Computed values

With transition-state theory on rev-vdW-DF2//r2SCAN+rVV10, we obtain for the reaction [C2H3O2]* + Mo(cht)(CO)3 → [C2H3O2]Mo(cht)(CO)2* + CO (Mo(cht)(CO)3 = tricarbonyl(cycloheptatriene)molybdenum) at a full inhibitor layer of acetic acid (bound by AcOH → C2H3O2* + ½ H2; 7.4 per nm²), less one molecule per cell, on clean W(110) surface (1.48 nm² cell, gas at 10 Pa) (remark: not checked against measurements; a lower path may exist; from a constrained structure, not a true saddle; with estimated vibrations) a log10 of the net rate per site in s⁻¹, ignoring competing reactions (150 °C) of -26.2, a log10 of the net rate per site in s⁻¹, ignoring competing reactions (250 °C) of -22.1 and a log10 of the net rate per site in s⁻¹, ignoring competing reactions (350 °C) of -19.2.
With harmonic transition-state theory on rev-vdW-DF2, we obtain for Ti(CH3)* → Ti(CH2)* + H* on N/Ti-terminated TiN(100) (remark: this method missed its lab check on barriers; the program warned about an electronic state; the barrier may be too low, as DFT didn't follow the whole path) a log10 of the forward rate constant in s⁻¹ (200 °C) of 5.7, a log10 of the forward rate constant in s⁻¹ (300 °C) of 7.1, a log10 of the forward rate constant in s⁻¹ (400 °C) of 8.1 and a log10 of the backward rate constant in s⁻¹ (300 °C, per site at unit coverages) of 13.1.
With scalar-relativistic r2SCAN, we obtain for the isolated neutral Fe–In diatomic system (lowest electronic state found, spin-unrestricted) an expectation value of S² (0.3 Å apart) of 0.75, an expectation value of S² (0.35 Å apart) of 0.75, an expectation value of S² (0.4 Å apart) of 0.78, an expectation value of S² (0.45 Å apart) of 1.36, an expectation value of S² (0.5 Å apart) of 0.76 and an expectation value of S² (0.6 Å apart) of 0.76.
With PBEsol + transition-state theory with r2SCAN vibrations, we obtain for HfSi2 (hafnium silicide) [Cmcm, no. 63] (stoichiometric crystal) (remark: the same calculation in r2SCAN missed its lab check on diffusion in compounds; a lower path may exist) a Arrhenius activation energy at 300 °C of the net-transport (not tracer) diffusivity of Si (along b) of 2.59 eV, a log10 of the net-transport (not tracer) diffusivity of Si in cm²/s at 100 °C (along b) of -36.1, a log10 of the net-transport (not tracer) diffusivity of Si in cm²/s at 300 °C (along b) of -23.9 and a log10 of the net-transport (not tracer) diffusivity of Si in cm²/s at 400 °C (along b) of -20.5.
With DD-r2SCAN, we obtain for interstitial Li in ZnO (zinc oxide) (in its lowest form at each charge) (remark: not checked against measurements) a relaxation volume (charge +1, Fermi level at the valence band top) of 5.7 Å³, a relaxation volume (charge +1, Fermi level at the conduction band bottom) of 8.2 Å³, a slope of the formation energy with tensile biaxial strain in the (001) plane (charge +1, Fermi level at the valence band top) of -71 meV/% and a slope of the formation energy with tensile strain under uniaxial stress along [100] (charge +1, Fermi level at the valence band top) of -20 meV/%.
With rev-vdW-DF2 with HSE06 band edges, we obtain for interstitial Ti in cubic CeO2 (with the pure elements as reservoirs) (remark: a lower state may be missing; not checked against measurements) a formation energy with Fermi level in mid gap of -2.72 eV and a most stable charge with Fermi level in mid gap of 4 e.
Calculations on the reaction chain-C6* → CCCC* + C2* on Si-terminated PtSi(011) (axes b < a < c) (chain-C6: a chain of bare carbon atoms) with optB88-vdW//rev-vdW-DF2 (remark: the same calculation in rev-vdW-DF2 missed its lab check) yield an activation barrier from the adsorbed reactant of 2.06 eV.
With RPBE, we obtain for a Si dangling bond (backed by three Si, a model of the Pb1 centre) near the interface of SiO2/Si(001) interface (0.6 Å into the Si from interface 2, total charge 0, reaction: Si-H + HF → Si-F + H2) (remark: one path at one site in one model; the products have a lower arrangement; not checked against measurements) an energy of the final state relative to the neutral passivated site alone and HF in the gas of 0.02 eV.
With DD-RSH-CAM, we obtain for interstitial Ti in ordered Ga0.125Al0.875N [Cm, no. 8] (an ordered alloy) (remark: a lower state may be missing; this method missed its lab check) a highest stable charge of 4 e and a lowest stable charge of -2 e.
Calculations on the reaction OH* → O* + H* (decomposition of an adsorbed fragment; the group's H moves to a surface N atom that is three or more bonds from its site, and its O atom bonds to a surface Ga atom that is two bonds from its site) at two bonded surface atoms (Ga-OH and N-H) on otherwise clean GaN(11-20) (1.14 nm² cell) with rev-vdW-DF2//r2SCAN+rVV10 (remark: r2SCAN+rVV10 missed its lab check on barriers) yield an activation barrier (from the start of the path) of 1.29 eV and a reverse barrier of 0.10 eV.
With LAK with a full core hole on r2SCAN geometries, we obtain for an O atom (of a hydroxyl; neighbours In at 2.13 Å (which has 6 O), In at 2.18 Å (6 O), In at 2.25 Å (6 O); H at 0.975 Å; 0.98 Å from the defect) at interstitial H (charge +1; as a hydroxyl; nearest metals In at 2.4 Å, In at 2.5 Å, In at 2.6 Å, Ga at 3.1 Å and In at 3.1 Å) in amorphous In-Ga-Zn-O (In:Ga:Zn = 3:1:1) (1 eV broadening, energy scale calibrated to ZnO's measured peak) (remark: such values missed their lab check; a learned potential made the glass) an onset of the O K-edge absorption (where the cross-section reaches 0.25 Mb) of 534.08 eV, a centroid of the O K-edge absorption (over 528 to 548 eV) of 539.44 eV, a peak energy of the O K-edge absorption (1st of 2 peaks) of 536.0 eV and a peak energy of the O K-edge absorption (2nd of 2 peaks) of 539.7 eV.
With PW6B95-D3(BJ)//ωB97X-D3(BJ) (ωB97X-V for some structures), we obtain for the gas-phase oxidative addition Ru(cymene) + H2O → RuH(cymene)(OH) (cymene: p-cymene) (remark: the same calculation in ωB97M-V missed its lab check on activation energies) an activation enthalpy at 298 K (from separated reactants, triplet path) of 34.6 kJ/mol.